Computed values

formula & space group & theory & result \\
\hline
K3Sc3TcO8 & R-3m & HSE & computed band gap 3.4 eV \\
MnNi5Ge & P4/mmm & r²SCAN & resistivity times mean free path along worst axis 11.1 ×10⁻¹⁶ Ω m²; spin polarisation of current 47 % \\
La$_3$AgAl & C2/m, #12 & r²SCAN & elastic constant (C44) 19.5 GPa; elastic constant (C55) 16.0 GPa; elastic constant (C66) 21.5 GPa; elastic constant (C15) -6.5 GPa; elastic constant (C25) 2.4 GPa; elastic constant (C35) -3.1 GPa \\
Ca$_2$Au$_3$Sb & Pmm2, #25 & r²SCAN & reflectance (450 nm) 43 %; reflectance (550 nm) 38 %; reflectance (633 nm) 50 %; reflectance (650 nm) 51 % \\
Rb2KMoF6 & Fm-3m & r²SCAN+U & field gradient Vzz (Rb) 0.00 ×10²¹ V/m²; field gradient Vzz (K) 0.00 ×10²¹ V/m²; field gradient Vzz (Mo) 0.00 ×10²¹ V/m²; field gradient Vzz (F) 5.81 ×10²¹ V/m²; field gradient's asymmetry (F) 0.00 \\
TlTa(AsO$_4$)$_2$ & P$\bar{3}$m1, #164 & r²SCAN shifted to the HSE06 gap & refractive index at 589 nm (across c) 1.85; refractive index at 589 nm (along c) 1.88 \\
Ca$_2$AlTaO$_6$ & I4/m, #87 & HSE & computed least direct gap 5.65 eV; computed band gap with spin-orbit coupling 5.52 eV; computed least direct gap with spin-orbit coupling 5.56 eV \\
Ni$_3$VS$_4$ & P$\bar{4}$3m, #215 & r²SCAN & unscreened plasma energy of free electrons 1.27 eV; lowest plasmon 20.24 eV; sunlight absorbed by an opaque piece 64 %; daylight through a 10 nm film 37 %; mean interband ε2 from 800 to 2500 nm 12 \\
Ti$_3$NbSn$_2$ & Cmmm, #65 & r²SCAN & colour CIELAB (L*) 78; colour CIELAB (a*) 0.00; colour CIELAB (b*) 6; colour CIELAB (C*) 6 \\
WIrPt & Imm2, #44 & r²SCAN & states at the Fermi level 0.52 per eV per atom \\
Hf$_4$ZrZn$_5$ & P4/mmm, #123 & r²SCAN & electrons per atom (filled shells, Hf 5d) 3.6; band centre from the Fermi level (filled shells, Hf 5d) -1.98 eV; electrons per atom (filled shells, Zr 4d) 3.5; band centre from the Fermi level (filled shells, Zr 4d) -1.71 eV; electrons per atom (filled shells, Zn 3d) 9.9; band centre from the Fermi level (filled shells, Zn 3d) -7.40 eV \\
V$_6$NiSi & Pm$\bar{3}$, #200 & r²SCAN & mean Bader basin volume (V) 11.3 Å³; mean Bader basin volume (Ni) 15.7 Å³; mean Bader basin volume (Si) 17.5 Å³ \\